DFT results

At the HSE level, V_S⁰ (site 2 of 4) in a sheet of Hf3Ti2S4Se6 (30-atom host supercell, chemical potentials taken from the elemental phases) (remark: doubtful: it includes the strain energy of another functional's geometry) shows a defect formation enthalpy ΔH_f of 3.5 eV.
According to GGA-PBEsol, a neutral Al vacancy (next to 8 Al and 4 V) in VMn2Al5 (space group I4/mmm) (32-atom cell, from the pure elements) has a defect formation enthalpy ΔH_f of 1.7 eV.
According to r²SCAN, a neutral Mg vacancy (4-fold site) in RbMg4Sb3 (space group R-3m) (32-atom cell, from the pure elements) has a defect formation enthalpy ΔH_f of 2.0 eV.
At the HSE level, Au_Cu⁰ in PdAu6Cu (space group P4/mmm) (32-atom host supercell, chemical potentials taken from the elemental phases) (remark: doubtful: it includes the strain energy of another functional's geometry) shows a defect formation enthalpy ΔH_f of 0.2 eV.
At the r²SCAN level, a neutral Ag vacancy (site 2 of 3) in CsAg3F6 (space group P1) (30-atom cell, from the pure elements) shows a defect formation enthalpy ΔH_f of 0.8 eV.
According to PET-OMat-S (machine-learned potential), He_i⁰ in Ge6TeSe5 (space group Cm) (36-atom host supercell, chemical potentials taken from the elemental phases) has a defect formation enthalpy ΔH_f of 0.9 eV.
At the LDA level, V_In⁰ (site 4 of 7) in In7AlPAs7 (space group Pmm2) (32-atom host supercell, chemical potentials taken from the elemental phases) (remark: doubtful: it includes the strain energy of another functional's geometry) shows a defect formation enthalpy ΔH_f of 3.8 eV.
According to vdW-DF-cx, V_N⁰ (next to 1 Al and 5 Sc) in YSc4AlN6 (space group Pm) (24-atom host supercell, chemical potentials taken from the elemental phases) (remark: doubtful: it includes the strain energy of another functional's geometry) has a defect formation enthalpy ΔH_f of 3.7 eV.
At the PET-OMat-S (machine-learned potential) level, a neutral As vacancy in KNa2Au3As2 (space group R-3m) (32-atom cell, from the pure elements) shows a defect formation enthalpy ΔH_f of 1.5 eV.
At the PET-OMat-S (machine-learned potential) level, V_Ta⁰ in TaWMo2C4 (space group P3m1) (32-atom host supercell, chemical potentials taken from the elemental phases) shows a defect formation enthalpy ΔH_f of 5.0 eV.
At the r²SCAN level, Ag_Mg⁰ (next to 7 Ag, 6 Mg and 1 Sn) in Mg4Ag3Sn (space group R-3m) (32-atom host supercell, chemical potentials taken from the elemental phases) shows a defect formation enthalpy ΔH_f of 0.4 eV.
According to GGA-PBEsol, a neutral C-on-S antisite in LiCNS (space group Pnma) (32-atom cell, from the pure elements) has a defect formation enthalpy ΔH_f of 4.7 eV.
According to HSE06+D3(BJ), Te_In⁰ (site 3 of 3) in InTe (space group C2/m) (36-atom host supercell, In-rich regime) (remark: doubtful: it includes the strain energy of another functional's geometry) has a defect formation enthalpy ΔH_f of 3.0 eV.
According to PET-MAD-S 1.6 (machine-learned potential), a neutral C vacancy (site 2 of 2) in Ge3C2 (space group Imm2) (30-atom cell, Ge-rich) has a defect formation enthalpy ΔH_f of 3.0 eV.
At the MACE-MPA-0 (machine-learned potential) level, V_B⁰ in YFe2BSi (space group I4mm) (25-atom host supercell, chemical potentials taken from the elemental phases) shows a defect formation enthalpy ΔH_f of 2.3 eV.
At the r²SCAN+D3(BJ) level, a neutral S vacancy (site 4 of 7) in CdZn7S7Se (space group P3m1) (48-atom cell, from the pure elements) shows a defect formation enthalpy ΔH_f of 4.4 eV.
At the MACE-MPA-0 (machine-learned potential) level, V_Pd⁰ in Pt5PdAg2 (space group C2/m) (32-atom host supercell, chemical potentials taken from the elemental phases) shows a defect formation enthalpy ΔH_f of 1.1 eV.
According to mBEEF, a neutral Sb vacancy (next to 3 Al and 1 Ga) in Ga3AlP2Sb2 (space group P3m1) (32-atom cell, from the pure elements) (remark: doubtful: it includes the strain energy of another functional's geometry) has a defect formation enthalpy ΔH_f of 3.1 eV.
At the GGA-PBEsol level, H_i⁰ in CaNi5 (space group P6/mmm) (36-atom host supercell, Ni-rich regime) shows a defect formation enthalpy ΔH_f of -0.3 eV.
According to SCAN+rVV10, Al_P⁰ (site 2 of 3) in Al7P6As (space group Imm2) (28-atom host supercell, chemical potentials taken from the elemental phases) (remark: doubtful: it includes the strain energy of another functional's geometry) has a defect formation enthalpy ΔH_f of 4.6 eV.
According to r²SCAN+rVV10, Co_S⁰ in CoTeS2 (space group R-3m) (28-atom host supercell, chemical potentials taken from the elemental phases) has a defect formation enthalpy ΔH_f of 2.6 eV.
At the HSE level, a neutral Si vacancy (next to 2 Ge and 2 Si) in SiGe (space group P21/m) (48-atom cell, Ge-rich) (remark: doubtful: it includes the strain energy of another functional's geometry) shows a defect formation enthalpy ΔH_f of 3.2 eV.
According to GGA-PBEsol, Ag_Au⁰ (next to 1 Ag, 1 Pd and 6 Sn) in Pd3Au4AgSn8 (space group P-3m1) (48-atom host supercell, chemical potentials taken from the elemental phases) has a defect formation enthalpy ΔH_f of 0.5 eV.
At the HSE level, H_i⁰ in ordered Sc0.875Ga0.125N (space group C2/m) (32-atom host supercell, chemical potentials taken from the elemental phases) (remark: doubtful: it includes the strain energy of another functional's geometry) shows a defect formation enthalpy ΔH_f of 1.0 eV.